DFT results

indium gallium oxide (amorphous, 1 In per 1 Ga), O atom (bonded to 1 In and 2 Ga at 1.82 to 2.19 Å), non-defective cell, melt-quench realization 2 | DFT (r2SCAN) (remark: such values missed their lab check; a learned potential made the glass) | ¹⁷O NMR quadrupolar coupling parameter C_Q 4.93 MHz | asymmetry parameter of the nuclear quadrupole interaction 0.28
amorphous InGaZnO4, O atom (bonded to 1 In, 1 Ga and 1 Zn; to 1 In, 2 Ga and 1 Zn without the defect; 2.78 Å from the defect) at an O vacancy holding one H (charge -1; as H on metal; the missing O was bonded to 3 In and 1 Ga; nearest metals In at 2.1 Å, In at 2.3 Å, Ga at 2.4 Å, In at 2.6 Å and Ga at 3.7 Å) | LAK on r2SCAN geometries (remark: such values missed their lab check; a learned potential made the glass; metals trap two of the electrons, and in HSE06 such forms are almost never as stable as charge +1) | ¹⁷O NMR quadrupolar coupling parameter C_Q 4.07 MHz
amorphous In-Ga oxide (In:Ga = 3:1), O atom (bonded to 2 In and 1 Ga at 1.86 to 2.14 Å), defect-free, quenched sample 2 | LAK on r2SCAN geometries (remark: such values missed their lab check; a learned potential made the glass) | ¹⁷O NMR quadrupolar coupling parameter C_Q 4.34 MHz
a-In–Ga–Zn–O with cation ratio In:Ga:Zn = 1:3:2, O atom (bonded to 2 In and 1 Zn; 2.85 Å from the defect) at an O vacancy holding two H (charge +2; as one H on metal and a hydroxyl; the missing O was bonded to 2 Ga and 1 Zn; nearest metals Ga at 1.9 Å, Ga at 2.0 Å, Zn at 2.9 Å, Ga at 3.3 Å and Ga at 3.3 Å) | HSE06 on r2SCAN geometries (remark: such values missed their lab check; a learned potential made the glass) | ¹⁷O NMR quadrupolar coupling parameter C_Q 6.55 MHz
indium zinc oxide (amorphous, 1 In per 2 Zn), O atom (bonded to 1 In and 3 Zn; 3.20 Å from the defect) at interstitial H (charge -1; as a hydroxyl; nearest metals Zn at 2.3 Å, Zn at 2.6 Å, Zn at 2.6 Å, Zn at 2.6 Å and Zn at 2.7 Å) | LAK on r2SCAN geometries (remark: such values missed their lab check; a learned potential made the glass; it may ionize in a larger cell; metals trap two of the electrons, and in HSE06 such forms are almost never as stable as charge +1; the sign means little, as η is near 1) | ¹⁷O NMR quadrupolar coupling parameter C_Q -2.40 MHz
amorphous In-Ga-Zn oxide (In:Ga:Zn = 1:2:1), O atom (bonded to 1 In and 2 Ga at 1.83 to 2.08 Å), defect-free, quenched sample 4 | DFT (r2SCAN) (remark: such values missed their lab check; a learned potential made the glass) | ¹⁷O NMR quadrupolar coupling parameter C_Q 5.89 MHz | asymmetry parameter of the nuclear quadrupole interaction 0.26
amorphous Ga2O3, O atom (bonded to 3 Ga; 3.22 Å from the defect) at an O vacancy holding one H (charge -1; as H on metal; the missing O was bonded to 3 Ga; nearest metals Ga at 1.3 Å, Ga at 1.8 Å, Ga at 2.5 Å, Ga at 3.0 Å and Ga at 3.1 Å) | HSE06 on r2SCAN geometries (remark: such values missed their lab check; a learned potential made the glass; metals trap two of the electrons, and in HSE06 such forms are almost never as stable as charge +1) | ¹⁷O NMR quadrupolar coupling parameter C_Q 5.67 MHz
amorphous In-Ga-Zn oxide (In:Ga:Zn = 1:1:2), O atom (bonded to 1 Ga and 3 Zn at 1.90 to 2.03 Å), defect-free, quenched sample 3 | r2SCAN with semicore states (remark: such values missed their lab check; a learned potential made the glass) | ¹⁷O NMR quadrupolar coupling parameter C_Q -1.16 MHz
indium gallium oxide (amorphous, 1 In per 5 Ga), O atom (bonded to 1 In and 2 Ga; 3.52 Å from the defect) at an O vacancy holding one H (charge -1; as H on metal; the missing O was bonded to 3 Ga; nearest metals Ga at 1.9 Å, Ga at 2.0 Å, Ga at 2.6 Å, Ga at 3.2 Å and Ga at 3.4 Å) | HSE06 on r2SCAN geometries (remark: such values missed their lab check; a learned potential made the glass; metals trap two of the electrons, and in HSE06 such forms are almost never as stable as charge +1; the sign means little, as η is near 1) | ¹⁷O NMR quadrupolar coupling parameter C_Q 4.83 MHz
gallium zinc oxide (amorphous, 1 Ga per 2 Zn), O atom (bonded to 4 Zn; 3.51 Å from the defect) at an O vacancy (charge 0; the missing O was bonded to 4 Zn; nearest metals Zn at 1.5 Å, Zn at 1.5 Å, Zn at 1.8 Å, Ga at 2.9 Å and Zn at 3.0 Å) | LAK on r2SCAN geometries (remark: such values missed their lab check; a learned potential made the glass) | ¹⁷O NMR quadrupolar coupling parameter C_Q -1.82 MHz
a-In–Ga–Zn–O with cation ratio In:Ga:Zn = 2:2:1, O atom (bonded to 2 In and 2 Zn; to 3 In and 1 Zn without the defect; 2.51 Å from the defect) at interstitial H (charge -1; as H on metal; nearest metals Zn at 1.9 Å, In at 1.9 Å, In at 2.1 Å, In at 3.2 Å and In at 3.3 Å) | DFT (r2SCAN) (remark: such values missed their lab check; a learned potential made the glass; usually not the lowest form at this charge) | ¹⁷O NMR quadrupolar coupling parameter C_Q 3.50 MHz | asymmetry parameter of the nuclear quadrupole interaction 0.56
a-In–Ga–Zn–O with cation ratio In:Ga:Zn = 5:1:3, O atom (bonded to 2 In and 2 Zn; to 2 In and 3 Zn without the defect; 2.72 Å from the defect) at an O vacancy holding one H (charge -1; as H on metal; the missing O was bonded to 3 In and 1 Zn; nearest metals In at 1.9 Å, Zn at 2.3 Å, In at 2.3 Å, In at 2.5 Å and In at 3.7 Å) | LAK on r2SCAN geometries (remark: such values missed their lab check; a learned potential made the glass; it may ionize in a larger cell; metals trap two of the electrons, and in HSE06 such forms are almost never as stable as charge +1) | ¹⁷O NMR quadrupolar coupling parameter C_Q 1.37 MHz
am-In2O3, O atom (bonded to 4 In; 3.35 Å from the defect) at an O vacancy (charge 0; the missing O was bonded to 3 In; nearest metals In at 1.7 Å, In at 2.0 Å, In at 2.6 Å, In at 3.8 Å and In at 3.8 Å) | HSE06 on r2SCAN geometries (remark: such values missed their lab check; a learned potential made the glass; it may ionize in a larger cell; the sign means little, as η is near 1) | ¹⁷O NMR quadrupolar coupling parameter C_Q -1.63 MHz
amorphous In-Ga-Zn oxide (In:Ga:Zn = 1:1:4), O atom (bonded to 4 Zn; 2.90 Å from the defect) at an O vacancy (charge +2; the missing O was bonded to 1 In and 3 Zn; nearest metals Zn at 2.4 Å, Zn at 2.4 Å, Zn at 2.4 Å, In at 2.6 Å and Zn at 3.1 Å) | DFT (r2SCAN) (remark: such values missed their lab check; a learned potential made the glass; includes a lasting rearrangement of the glass) | ¹⁷O NMR quadrupolar coupling parameter C_Q 3.91 MHz | asymmetry parameter of the nuclear quadrupole interaction 0.45
gallium zinc oxide (amorphous, 1 Ga per 1 Zn), O atom (bonded to 1 Ga and 2 Zn; 3.99 Å from the defect) at interstitial H (charge -1; as a hydroxyl; nearest metals Ga at 2.5 Å, Ga at 2.5 Å, Zn at 2.5 Å, Zn at 2.6 Å and Zn at 2.8 Å) | HSE06 on r2SCAN geometries (remark: such values missed their lab check; a learned potential made the glass; metals trap two of the electrons, and in HSE06 such forms are almost never as stable as charge +1) | ¹⁷O NMR quadrupolar coupling parameter C_Q 5.02 MHz
a-In–Ga–Zn–O with cation ratio In:Ga:Zn = 1:3:6, O atom (bonded to 4 Zn; 2.95 Å from the defect) at an O vacancy holding one H (charge +1; as H on metal; the missing O was bonded to 1 Ga and 2 Zn; nearest metals Ga at 1.8 Å, Zn at 1.9 Å, Zn at 2.3 Å, Zn at 2.6 Å and Ga at 3.3 Å) | HSE06 on r2SCAN geometries (remark: such values missed their lab check; a learned potential made the glass) | ¹⁷O NMR quadrupolar coupling parameter C_Q 2.44 MHz